Ba<sub>3</sub>Pd<sub>2</sub>Sb<sub>4</sub>(100) surface (space group C2/m, #12), terminated by a half-occupied layer of Ba over Sb | r2SCAN+rVV10 | work function: 3.02 eV
Ti2TlC (space group P63/mmc), (10-11) surface, ending in Tl over Ti and C | r2SCAN | work function: 3.99 eV
Sc<sub>2</sub>CuAu(111) surface (space group Fm-3m, #225), terminated by a half-occupied layer of Cu over Sc | r2SCAN | work function: 3.14 eV
La<sub>5</sub>Ti<sub>2</sub>O<sub>12</sub>(11-2) surface (space group C2/m, #12), terminated by TiO<sub>4</sub> over O and 5 La | r2SCAN | work function: 5.28 eV
MnCoGa2 (space group P4/mmm), (100) surface, ending in Mn (out of MnCo) over 2 Ga | r2SCAN | work function: 4.09 eV
Y3AlC3 (space group Pmma), (001) surface, ending in Al over Al | r2SCAN+rVV10 | work function: 4.39 eV
V5Mo2 (space group C2/m), (001) surface, ending in V over V and V | r2SCAN | work function: 3.59 eV
PrCd(100) surface (space group Pm-3m, #221), terminated by Cd over Pr | r2SCAN | work function: 3.93 eV
Y<sub>4</sub>RhPt<sub>3</sub>(011) surface (space group Pmm2, #25), terminated by a half-occupied layer of Pt over Y, Y and Rh | r2SCAN | work function: 3.19 eV
double perovskite Ba<sub>2</sub>MgReO<sub>6</sub>(110) surface, terminated by 2 O over Ba<sub>2</sub>MgReO<sub>2</sub> | r2SCAN | work function: 3.48 eV
NiFe5O8 (space group R-3m), (01-12) surface, ending in Fe2O4 over Fe | r2SCAN | work function: 5.24 eV
W<sub>3</sub>Mo(110) surface (space group P4/mmm, #123), terminated by 2 W over WMo | r2SCAN | work function: 4.18 eV
CaCoNiSi<sub>2</sub>(001) surface (space group I-4m2, #119), terminated by a half-occupied layer of Ca over Si | r2SCAN | work function: 2.48 eV
HgSn3SbP (space group P21/m), (100) surface, ending in Hg over Sn and SnSb | r2SCAN+rVV10 | work function: 3.94 eV
Nb<sub>3</sub>B<sub>2</sub>(110) surface (space group P4/mbm, #127), terminated by B over Nb<sub>2</sub>B<sub>2</sub> | r2SCAN | work function: 4.76 eV; vs lab value: Nb3B2 (P4/mbm): work function = 3.37 eV (298 K)
Sr<sub>3</sub>InO(100) surface (space group Pm-3m, #221), terminated by Sr<sub>2</sub>O over SrIn | r2SCAN+rVV10 | work function: 2.60 eV
La<sub>2</sub>ZnAl(100) surface (space group P4/mmm, #123), terminated by a half-occupied layer of ZnAl over 2 La | r2SCAN | work function: 3.50 eV
Nb<sub>4</sub>FeSi(100) surface (space group P4/mcc, #124), terminated by Nb over Nb and Fe | r2SCAN | work function: 3.54 eV
Ge<sub>2</sub>SbS<sub>3</sub>(100) surface (space group P2<sub>1</sub>/m, #11), terminated by S over Ge | r2SCAN+rVV10 | work function: 5.22 eV
MnP-type ZrTe (space group Pnma), (100) surface, ending in Te over Zr | r2SCAN | work function: 4.61 eV
Sm<sub>2</sub>Zn<sub>6</sub>Ge<sub>3</sub>(0001) surface (space group P-62m, #189), terminated by Sm<sub>2</sub>Zn<sub>3</sub> over Zn<sub>3</sub>Ge<sub>3</sub> | r2SCAN | work function: 3.70 eV
Y<sub>3</sub>Mg<sub>2</sub>RhIr<sub>2</sub>In(010) surface (space group Amm2, #38), terminated by Ir over Y | r2SCAN | work function: 3.55 eV
IrSn4 (space group P3121), (0001) surface, ending in half a plane of Sn over Sn | r2SCAN | work function: 4.42 eV
L21 MgNi<sub>2</sub>Sn(100) surface, terminated by MgSn over 2 Ni | r2SCAN | work function: 3.84 eV
MnBe<sub>2</sub>(10-11) surface (space group P6<sub>3</sub>/mmc, #194), terminated by MnBe over Be | r2SCAN | work function: 4.56 eV
Sc<sub>5</sub>S<sub>7</sub>(101) surface (space group C2/m, #12), terminated by S over S, S and Sc | r2SCAN | work function: 4.39 eV
CsCl-type ScRu(111) surface, terminated by Sc over Ru | r2SCAN | work function: 3.29 eV
La<sub>6</sub>SiP<sub>4</sub>(001) surface (space group Cmcm, #63), terminated by La over P | r2SCAN+rVV10 | work function: 2.59 eV
Ba<sub>2</sub>GaGeN(001) surface (space group P2<sub>1</sub>/m, #11), terminated by Ba over Ge | r2SCAN+rVV10 | work function: 2.21 eV
Ti<sub>6</sub>In<sub>2</sub>N(001) surface (space group I4/mmm, #139), terminated by Ti<sub>4</sub>N over Ti | r2SCAN | work function: 3.81 eV
Ru<sub>5</sub>Al<sub>4</sub>Ge(001) surface (space group P4/mmm, #123), terminated by a half-occupied layer of Ge over Ru | r2SCAN | work function: 4.95 eV
MgIr<sub>4</sub>ZnGa<sub>2</sub>(101) surface (space group P4/mmm, #123), terminated by a half-occupied layer of MgZn over 2 Ir | r2SCAN | work function: 4.18 eV